Simulation summary

Crystal	Space group	System	Method	Remark	Result
YInTe2	P4/mmm	-	OFR2	doubtful: it includes the strain energy of another functional's geometry	enthalpy of formation -0.9 eV/atom
Pb2CdSnTe4	R-3m	-	GGA-PBEsol	-	G_H 20.27 GPa; E_Hill 53.35 GPa; elastic modulus C11 74.85 GPa; elastic modulus C12 32.72 GPa; elastic modulus C13 38.20 GPa; elastic modulus C33 66.68 GPa
Al2Ni4Ir2C	P4/mmm	-	r²SCAN	-	electronic density of states near the Fermi level (within about 0.2 eV) 0.224 states/eV per atom
Ni2PdCo3	Amm2	-	GGA-PBEsol	-	magnetization M 1.2 Bohr magnetons per atom
MnFe3Ni12	P4/mmm	-	r²SCAN	-	enthalpy of formation -0.2 eV/atom
AlIn3ScN5	Imm2	-	GAM	-	V/N 15 Å³/atom
Au2Ni	Cmmm	chemically ordered, Cmmm	EAM (force field)	doubtful: it relaxed to a cell whose proportions differ from the given one's by over 8%	bulk elastic modulus 157 GPa
ZrCu3LiTe4	P-43m	shear strain of +2.4% between the [001] and [110] directions	r²SCAN	-	threshold energy for strong absorption (10 per micrometer) 2.203 eV; R at 589 nm 34.68 %; index of refraction n for 589 nm light 3.846; imaginary refractive index (589 nm) 0.258; index of refraction n for 193 nm light 2.083; imaginary refractive index (193 nm) 1.530